- AlN (aluminium nitride), C–vacancy defect pair (C_N–V_Al), spin magnetic moments of 0 and 1 μB in charge states 0 and -1, respectively, metastable in charge state 0: r2SCAN (remark: one charge is never the lowest (negative U); the same atoms are lower as another defect; a lower electronic state was found; such energies were too low in their lab check) classical (Franck-Condon) emission energy for radiative electron capture at charge 0 4.04 eV, vertical photoionisation energy for electron release from charge state -1 4.76 eV, vertical optical emission energy, defect to valence band, charge -1 before capture 0.15 eV, vertical photoionization energy for hole emission from charge state 0 0.87 eV
- ZnO (zinc(II) oxide), In–vacancy defect pair (In_Zn–V_Zn), N↑ − N↓ equivalent to 2 μB at q = +1 and 1 μB at q = 0: HSE06 (remark: such energies were too low in their lab check) classical (Franck-Condon) emission energy for radiative electron capture at charge +1 1.35 eV, vertical photoionization energy for hole emission from charge state +1 1.20 eV
- InGaZnO4 (indium gallium zinc oxide) [P2/m], Al–O defect pair (Al_Ga–O_i), cation-ordered cell, M = 1 μB at charge +1, M = 0 μB at charge 0: HSE06 (remark: such energies were too low in their lab check) classical (Franck-Condon) emission energy for radiative electron capture at charge +1 0.77 eV, vertical photoionization energy for hole emission from charge state +1 2.25 eV
- GaN (gallium(III) nitride), As–B defect pair (As_N–B_Ga), N↑ − N↓ equivalent to 0 μB at q = +2 and 1 μB at q = +1: HISS (remark: such values missed their lab check) classical (Franck-Condon) emission energy for radiative electron capture at charge +2 0.96 eV, vertical photoionization energy for hole emission from charge state +2 3.09 eV
- θ-aluminium oxide [C2/m], Hf replacing Al (Hf_Al), at the Al site with 6 O neighbors (average distance 1.93 Å), spin moment 0 μB in the +1 charge state and 1 μB in the 0 charge state: DD-r²SCAN (remark: such values missed their lab check) classical (Franck-Condon) emission energy for radiative electron capture at charge +1 0.44 eV, vertical photoionisation energy for electron release from charge state 0 3.51 eV, vertical optical emission energy, defect to valence band, charge 0 before capture 5.14 eV, vertical photoionization energy for hole emission from charge state +1 8.21 eV
- diamond cubic Si [Fd-3m], Al on Si's site next to Ga on Si's site, net spin 0 μB at charge 0 and 1 μB at charge -1: HSE06 (remark: such energies were too low in their lab check) classical (Franck-Condon) emission energy for radiative electron capture at charge 0 0.33 eV, vertical photoionisation energy for electron release from charge state -1 0.86 eV, vertical optical emission energy, defect to valence band, charge -1 before capture 0.28 eV, vertical photoionization energy for hole emission from charge state 0 0.81 eV
- monoclinic hafnium dioxide, C–La defect pair (C_O–La_Hf), at the O site with 4 Hf neighbors (average distance 2.20 Å), spin moment 1 μB in the 0 charge state and 0 μB in the -1 charge state: HISS (remark: such values missed their lab check) classical (Franck-Condon) emission energy for radiative electron capture at charge 0 1.52 eV, vertical photoionisation energy for electron release from charge state -1 3.93 eV
- monoclinic ZrO2 [P21/c], interstitial N, net spin 1 μB at charge +2 and 0 μB at charge +1: HSE06 (remark: such energies were too low in their lab check) classical (Franck-Condon) emission energy for radiative electron capture at charge +2 1.11 eV, vertical photoionisation energy for electron release from charge state +1 4.92 eV
- beta-trisilicon tetranitride [P63/m], C–vacancy defect pair (C_Si–V_N), N sublattice position coordinated by 3 Si atoms, mean separation 1.74 Å, total spin magnetization 0 μB (charge state -1), 1 μB (charge state -2), metastable state of the -1 defect: DD-r²SCAN (remark: such values missed their lab check) classical (Franck-Condon) emission energy for radiative electron capture at charge -1 1.74 eV, vertical photoionisation energy for electron release from charge state -2 3.61 eV, vertical optical emission energy, defect to valence band, charge -2 before capture 3.34 eV, vertical photoionization energy for hole emission from charge state -1 5.21 eV
- HfSiO4 (hafnium orthosilicate) [I41/amd], Co replacing Hf (Co_Hf), N↑ − N↓ equivalent to 6 μB at q = +1 and 5 μB at q = 0: HSE06 (remark: the same atoms are lower as another defect; the spin is unsure; such energies were too low in their lab check) classical (Franck-Condon) emission energy for radiative electron capture at charge +1 5.66 eV, vertical photoionization energy for hole emission from charge state +1 1.58 eV
- β-Ga2O3 [C2/m], K on Ga's site, on the Ga site with 6 O neighbours at a mean 2.00 Å, net spin 1 μB at charge -1 and 0 μB at charge -2: DD-r²SCAN (remark: one charge is never the lowest (negative U); such values missed their lab check) classical (Franck-Condon) emission energy for radiative electron capture at charge -1 1.78 eV, vertical photoionisation energy for electron release from charge state -2 4.40 eV
- alpha-quartz silicon dioxide [P3221], C–F defect pair (C_Si–F_O), spin magnetic moments of 0 and 1 μB in charge states +1 and 0, respectively, metastable in charge state 0: HSE06 (remark: such energies were too low in their lab check) classical (Franck-Condon) emission energy for radiative electron capture at charge +1 0.65 eV, vertical photoionisation energy for electron release from charge state 0 5.21 eV, vertical optical emission energy, defect to valence band, charge 0 before capture 2.61 eV, vertical photoionization energy for hole emission from charge state +1 7.17 eV